Calculated properties

Nb2Ru (P-3m1), (10-10) surface, 7.8 Å film by LDA (remark: doubtful: it includes the strain energy of another functional's geometry) → specific surface energy 2.9 J m-2
Zr2TiNb3N6 (P3m1), S substituting for N (site 3 of 6), 1 in 24 by r²SCAN → substitutional energy 2.9 eV
Rh2Al3 (P-3m1, trigonal), (0001) face, 10.2 Å film by SevenNet-0 (machine-learned potential) → specific surface energy 1.4 J m-2
MnPdO4, F-for-O substitution (FO) (next to 2 Mn and 1 Pd) in a sheet, 1 in 24 by r²SCAN+rVV10 (remark: not the ground state) → electron affinity (EA) 6.6 eV